{"compound": "1 ML H(fcc)/Ru(0001)", "system": "F atom (bonded to 3 Ru of the surface) of reacted XeF2 (split into Xe (with no bond to the surface), F (on Ru) and HF (with H from the slab, with no bond to the surface)), adsorbate coverage of 0.99 per nm²", "method": "r2SCAN+rVV10", "remark": "other products may be lower", "distance from F to the nearest surface Ru atom [angstrom]": 2.23, "largest F(adsorbate)–Ru(surface) bond distance [angstrom]": 2.24, "vertical offset Δz from the highest non-H atom of the pre-adsorption surface [angstrom]": 1.6}